First-principles data

According to DFT (PBE), CsCrP$_{2}$Se$_{7}$ in C2 has a largest local spin magnetic moment μ$_{spin}$ of 2.844 Bohr magnetons.
According to DFT (PBE), ordered LiTa$_{0.5}$Nb$_{0.5}$O$_{3}$ in R-3 (+3.38% shear strain between [11-20] and [1-100]) has a theoretical minimum direct band gap of 2.887 eV.
According to SevenNet-l3i5 (machine-learned potential), Ta6BSi2 in P-62m has a formation energy per atom of -0.58 eV/atom.
At the DFT (PBE) level, an isolated sheet of HgI$_{2}$ shows a lowest optical phonon frequency at Γ (imaginary shown as negative) of 23.86 cm^-1.
At the HSE06 hybrid DFT level, an isolated sheet of ordered W$_{0.5}$Mo$_{0.5}$STe (remark: doubtful) shows a valence band maximum below the vacuum level of 4.71 eV.
According to DFT-LDA, CeB$_{6}$ in Pm-3m (+1% uniaxial strain along [111]) (remark: doubtful) has a mean density of states in a window of roughly ±0.2 eV centred on E$_{F}$ of 0.771 states/eV per atom and a DOS spin polarization near E$_{F}$ of 61.66 %.
According to DFT-LDA, GeBi$_{2}$Sb$_{2}$Te$_{7}$ in P3m1 has a volume per atom of 30.3 Å^3/atom.
At the r2SCAN meta-GGA level, Pb3Hg2Te5 in C2/m shows a mean density of states in a window of roughly ±0.2 eV centred on E$_{F}$ of 0.236 states/eV per atom.